Simulation summary

crystal & symmetry & system & method & result \\
\hline
Ni3B & Cmcm & - & DFT-LDA & density of states within about 0.2 eV of the Fermi energy 0.666 states/eV per atom \\
HfGe$_2$ & C2/c & Sb-for-Ge substitution (8-fold site), 1 in 20 & DFT (PBEsol) & density of states within about 0.4 eV of the Fermi energy 0.320 states/eV per atom \\
Y4AlSe2 & Cmcm & (010) surface, 13.2 Å film & MACE-MPA-0 (machine-learned potential) & γ$_{surf}$ 0.91 J/m^2 \\
CaGa$_4$ & P$\bar{1}$ & neutral Ga-site vacancy (site 2 of 2), 25-atom cell & r2SCAN meta-GGA & mean outward relaxation of the nearest neighbours around the defect -0.281 Å; greatest distance moved by any host atom 0.370 Å \\